Simulation summary

Task: estimate the DFT-r2SCAN result for Zn2MgTeO6 in C2/c.
Answer: rms displacement u_rms of Mg along [100] at T = 298 K 0.090 Å, square root of the b-axis mean-square displacement of Mg at 298 K 0.074 Å, root mean square atomic displacement (Mg, ∥ c, 298 K) 0.092 Å, rms displacement u_rms of Zn along [100] at T = 298 K 0.085 Å, square root of the b-axis mean-square displacement of Zn at 298 K 0.089 Å and root mean square atomic displacement (Zn, ∥ c, 298 K) 0.107 Å

Q: What does DFT-r2SCAN give for Ca2(C2O4)Cl2·2H2O in C2/m?
A: The rms displacement u_rms of Ca along [100] at T = 298 K is 0.087 Å, the square root of the b-axis mean-square displacement of Ca at 298 K is 0.094 Å, the root mean square atomic displacement (Ca, ∥ c, 298 K) is 0.100 Å, the rms displacement u_rms of H along [100] at T = 298 K is 0.167 Å, the square root of the b-axis mean-square displacement of H at 298 K is 0.169 Å and the root mean square atomic displacement (H, ∥ c, 298 K) is 0.183 Å.